Simulation summary

We ran SevenNet-l3i5 (machine-learned potential) on Cd4O4SbY [No. 123] and found that its lowest zone-center optical phonon frequency (negative if imaginary) is 32.62 cm⁻¹.